{"formula": "α-cristobalite SiO2(101) slab with 4.9 single Si–OH groups per square nanometer of surface", "case": "reaction Mg-O-H* + Zr(NMe2)4 → Mg-O-Zr(NMe2)3* + HNMe2 (next cycle's ligand exchange; following O-H* + MgCp2 → O-Mg(C5H5)* + CpH and then O-Mg(C5H5)* + H2O → O-Mg(OH)* + CpH; the grafted Mg is bonded to two O and one OH of the surface), computational cell spanning 1.63 nm^2", "xc": "rev-vdW-DF2//r²SCAN+rVV10", "remark": "r2SCAN+rVV10 missed its lab check on barriers; a barrierless path may exist; a lower path may exist; the starting surface has a lower form", "transition-state energy above the adsorbed reactants [eV]": 0.32, "ΔE‡ relative to separated reactants [eV]": -1.46, "reverse activation barrier Ea,r with respect to the adsorbed products [eV]": 1.12, "overall barrier height including desorption, max(Ej − Ei) over all states i and later states j [eV]": 1.18}
{"formula": "the gas-phase abstraction Cu(P(CH3)3)(acac) + CH3 → Cu(P(CH2)(CH3)2)(acac) + CH4", "case": "acac: acetylacetonate", "xc": "PW6B95-D3(BJ)//ωB97X-D3(BJ)", "remark": "the same calculation in ωB97M-V missed its lab check on activation energies", "enthalpy barrier at 298 K with respect to the free reactants on the doublet potential energy surface [kJ/mol]": 35.6}
{"formula": "SiClI adsorbate on Mo5Si3(110), Si-terminated", "xc": "rev-vdW-DF2", "remark": "this method missed its lab check", "formation energy with HCl(g), SiH4(g), HI(g) and H2(g) as reference species [eV]": -2.82}
{"formula": "trigonal W2C", "sg": "P-31m", "case": "Ir diffusion by exchange with a vacancy, occupying the W lattice site, associated with a missing W atom", "xc": "PBEsol on r²SCAN geometries", "remark": "not checked against measurements; activation energies built on it missed their lab check", "energy barrier for migration parallel to [001] [eV]": 2.94, "upper bound on the migration barrier for three-dimensional diffusion [eV]": 3.17, "E_saddle,max (solute hops) − E_min (solute–vacancy pair) [eV]": 2.18}
{"formula": "PtSSe/SnS2 heterobilayer (PtSSe on top, ordered S-Pt-Se from the bottom) at the midpoint between the AbC AcB and AbC BaC stackings", "case": "sites labeled bottom to top, uppercase for anions and lowercase for cations, strained to the same lattice parameter", "xc": "r²SCAN+rVV10", "remark": "not checked against measurements", "relative stacking energy (AbC AcB set to zero) [meV per unit cell]": 17.40, "spacing of the atomic planes bounding the van der Waals gap [Å]": 3.110, "electrostatic potential of the top vacuum region relative to the bottom one [mV]": 625.5}
{"formula": "reaction 5 Ti(CH3CH(CH3)O)4(g) + 3 SiH3N(CH3)2(g) → Ti5Si3(s) + 20 CH3C(CH3)O(g) + 3 CH3NCH2(g) + 16 H2(g)", "xc": "RPBE//rev-vdW-DF2", "remark": "this method missed its lab check, putting depositions too far uphill", "ΔE_rxn (electronic) [eV]": 27.31, "free energy change of the reaction at 200 °C, 1 bar of each gas [eV]": 0.92, "free energy change of the reaction at 300 °C, 1 bar of each gas [eV]": -3.70, "free energy change of the reaction at 400 °C, 1 bar of each gas [eV]": -8.33}
{"formula": "cubic Nb", "sg": "Im-3m", "case": "O_i at the pure edge dislocation, b = (1/2)⟨111⟩,, dislocation with b = 1/2⟨111⟩ lying along ⟨112⟩ in the (110) slip plane, defect–image distance 8.0 Å along the line", "xc": "RPBE on PBEsol geometries", "remark": "the same calculation in r2SCAN missed its lab check in other metals", "defect–dislocation interaction energy, with attraction counted as positive [eV]": 0.22}
{"formula": "reaction N2H4* → 2 NH2* on Rh(211) precovered with 1.7 hfac per nm²", "case": "1.78 nm² cell, hfac: hexafluoroacetylacetonate", "xc": "rev-vdW-DF2", "remark": "this method missed its lab check on clean surfaces' barriers; the layer rearranges into a higher form than its reference, and a lower one may exist; the layer has a lower arrangement that the search missed; the search may have missed a lower arrangement of the layer", "activation barrier relative to the adsorbed reactant [eV]": 0.58}
{"formula": "CF2 adsorbed on GaN(0001), with three Cl for every four top Ga atoms", "case": "coverage 0.95 per nm², intact", "xc": "HSE06-D3//r²SCAN+rVV10", "remark": "not checked against measurements; the slab has an unscreened polarization field; a bond of the surface opens", "ΔE_ads (negative means binding) [eV]": -0.79}
{"formula": "rhombohedral Sb2Te3", "case": "interstitial Mn", "xc": "r²SCAN+rVV10", "minimum Mn–Te interatomic distance in charge state +2 [Å]": 2.85}
{"formula": "indium dangling bond with two P neighbours and one O neighbour plus an added F atom, near a HfO2/InP(001) (In-terminated) interface", "case": "site in InP, distance to interface 2 = 1.0 Å, lower (001) face terminated by cations, next to HfO2", "xc": "HSE06", "remark": "one site in one model; the site was built around H, so may be tight; a lower structure may be missing; not checked against measurements", "energy gained by moving F from an interstitial site 7.3 Å into InP to the bound site, EF at the conduction-band edge of InP [eV]": 0.74}
{"formula": "the reaction CH3CH(CH3)OH* → CH3CH(CH2)OH* + H* on Ru(0001) precovered with 1.3 dmpd per nm²", "case": "1.59 nm² cell, dmpd: 2,4-dimethylpentadienyl", "xc": "rev-vdW-DF2", "remark": "this method missed its lab check on clean surfaces' barriers", "activation barrier relative to the adsorbed reactant [eV]": 0.68}
{"formula": "amorphous phase of In-Ga-Zn-O with 3:1:1 cation stoichiometry", "case": "14 Zn atoms, melt-quench model no. 5, without defects", "xc": "r²SCAN with semicore states", "remark": "such values missed their lab check; a learned potential made the glass", "mean absolute C_Q(⁶⁷Zn) (all sites) [MHz]": 26.0, "⁶⁷Zn QCC C_Q (mean magnitude over the 12 atoms with oxygen coordination number 4) [MHz]": 21.4}
{"formula": "a Si vacancy near the interface of SiO2 on Si(001) (model 3)", "case": "3.4 Å into the Si from interface 1, at a site bonded to 4 Si", "xc": "HISS", "remark": "one site in one model; one charge is only metastable; includes a wider rearrangement of the stack; the same calculation in HSE06 missed its lab check", "ε(-1/-2) − E_VBM, Si [eV]": 1.64}
{"formula": "heavily calcium-doped GaAs (F-43m, 1.4×10²¹ dopant atoms/cm³ on 6.25% of the gallium sites)", "case": "neutral dopants in a periodic supercell, undoped r2SCAN lattice parameters", "xc": "r²SCAN", "remark": "the same calculation in HSE06 missed its lab check", "relative SOC shift of the hole optical mass in the pristine crystal under equivalent rigid-band hole doping [%]": 17}
{"formula": "hexafluoroacetylacetone (enol) adsorbed on bare wurtzite ZnO(10-10)", "case": "coverage 0.75 per nm², reacted: split into C5HO2F6 (on Zn) and H (on O), 1 O-H bond opened", "xc": "ωB97M-V//r²SCAN+rVV10", "remark": "not checked against measurements; other products may be lower", "reactive adsorption energy E_ads vs. gas-phase adsorbate (more negative = stronger binding) [eV]": -2.73}
{"formula": "normal spinel Al2MgO4", "case": "substitutional Mn impurity at the Mg site", "xc": "r²SCAN with HSE06 band edges", "remark": "less sure for a partly filled d or f shell; an unsure finite-size correction; the host's gap may be too narrow; this method missed its lab check", "triple donor level (+3/+2) above Ev [eV]": 0.90, "triple donor level (+3/+2) below Ec [eV]": 6.28}
{"formula": "the gas-phase reaction Co(Me-amd)2 → CoH(Me-amd) + CH3NC(CH3)NCH2", "case": "Me-amd: N,N'-dimethylacetamidinate", "xc": "ωB97M-V", "remark": "this method missed its lab check on main-group barriers; the saddle lies below the separated products; a ground state's spin is unsure; a bond opens before this saddle, over an unknown barrier", "entropy change on activation at 298 K and 1 bar, one step [J/(mol K)]": -5}
{"formula": "cuprite (Cu2O)", "case": "complex of a substitutional Cl impurity at the O site and a substitutional Zn impurity at the Cu site, charge 0, atom: Cu with 1 O at 1.93 Å, 1 Zn at 2.36 Å, 2 Cu at 2.47 to 2.58 Å and 1 Cl at 2.51 Å, 1.7 Å from the defect", "xc": "r²SCAN ΔSCF", "remark": "such values missed their lab check, which had only other elements", "Cu 2p core-level shift relative to the perfect crystal [eV]": -0.13, "initial-state term of ΔEB(Cu 2p) (defective minus perfect crystal) [eV]": -0.29, "core-hole screening component of the copper 2p XPS chemical shift vs. the defect-free crystal [eV]": 0.16}
{"formula": "Si(100)-(2×1), with one H on each dimer atom", "case": "reaction Si-H* + B(OiPr)3 → Si-B(OiPr)2* + iPrOH (ligand exchange on a hydrogen-ended surface), 1.18 nm² cell", "xc": "r²SCAN+rVV10", "saddle-point distance R(H···O) of the bond formed in the reaction [Å]": 1.01, "saddle-point distance R(B···Si) of the bond formed in the reaction [Å]": 2.85, "TS bond length of the scissile Si-H bond [Å]": 2.27, "TS bond length of the scissile B-O bond [Å]": 1.53}
{"formula": "Pd in place of one Si atom 4.5 Å below the Mo/Si-terminated tetragonal MoSi2(110) surface", "xc": "rev-vdW-DF2", "remark": "this method missed its lab check on pure metals", "substitution energy of Pd for Si relative to bulk Pd and bulk Si [eV]": 2.25}
{"formula": "amorphous phase of In-Ga-Zn-O with 1:2:1 cation stoichiometry", "case": "O atom (bonded to 1 In and 2 Ga; 3.04 Å from the defect) at an O vacancy holding two H (charge +2; as one H on metal and a hydroxyl; the missing O was bonded to 2 Ga and 1 Zn; nearest metals Ga at 1.6 Å, Zn at 2.7 Å, Ga at 2.8 Å, Ga at 2.8 Å and Ga at 3.1 Å)", "xc": "r²SCAN", "remark": "not checked against measurements; a learned potential made the glass; without the cell's charged background, about 0.2 eV higher per unit of positive charge; with the core hole its sign may differ", "ΔEB(O 1s, initial state) with respect to the pristine-film O average [eV]": 0.85, "initial-state chemical shift of the O 1s XPS binding energy from the same atom's defect-free value [eV]": 0.65}
{"formula": "cubic AlOs", "sg": "Pm-3m", "case": "Fe diffusion by exchange with a vacancy, occupying the Os lattice site, associated with a missing Os atom", "xc": "PBEsol on r²SCAN geometries", "remark": "not checked against measurements", "solute–vacancy binding energy (positive = attractive) [eV]": 0.07}
{"formula": "reaction Hf(NH3)CpCl2* → HfCpCl2* + NH3* on Hf/N-terminated HfN(100)", "xc": "harmonic transition-state theory on rev-vdW-DF2", "remark": "this method missed its lab check on barriers", "200 °C forward rate constant, log10(k/s⁻¹)": 11.9, "300 °C forward rate constant, log10(k/s⁻¹)": 12.2, "400 °C forward rate constant, log10(k/s⁻¹)": 12.4, "log10 of the site-normalized backward rate constant in s⁻¹ at unit coverages, 300 °C": 4.7}